Simulation summary

| Crystal | System | Functional | Remark | Result |
|---|---|---|---|---|
| α-cristobalite SiO2(101) with 4.9 single silanols per nm² | etch step (*O)3GeF + HF(g) → (*O)2GeF2 + *OH (HF breaking the Ge-O back bond; Ge in place of the reacting Si atom), 1.63 nm² cell | HSE06-D3(BJ)//r²SCAN+rVV10 with a ωB97M-V cluster correction | not checked against measurements | initial-state adsorption energy E_ad (negative for binding) -0.62 eV; E_rxn (product minus isolated reactants) -0.19 eV |
| Si(111), with one H on each top Si atom | etch step (*Si)GeH2F + H2O(g) → *SiH + GeH2F(OH)(g) (H2O breaking the last Ge-Si back bond), 1.15 nm² cell | HSE06-D3(BJ)//r²SCAN+rVV10 with a ωB97M-V cluster correction | not checked against measurements | initial-state adsorption energy E_ad (negative for binding) -0.27 eV; E_rxn (non-interacting products minus non-interacting reactants) 0.16 eV; energy of the adsorbed products relative to the separated reactants -0.06 eV; desorption energy E_des of the volatile product 0.23 eV |